## hafnium oxide (HfO₂) (space group Pca2₁, no. 29), (100) slab, 7.8 Å film
GGA-PBE results
ionization potential: 6.99 eV

## sodium indium cobalt oxide (Na₃In₂CoO₆) (space group C2/m, no. 12), (010) slab, 4.7 Å film
GGA-PBEsol results
ionization potential: 3.46 eV

## ordered Sb₂Se₀.₅Te₂.₅ (space group P2/m, no. 10), free-standing 2D crystal, 2 layers
RPBE+D3 results
ionization potential: 4.51 eV

## hafnium tin sulfide (HfSnS₄) (space group P2₁, no. 4)
RPBE results
remark: doubtful: it includes the strain energy of another functional's geometry
enthalpy of formation: -0.72 eV atom⁻¹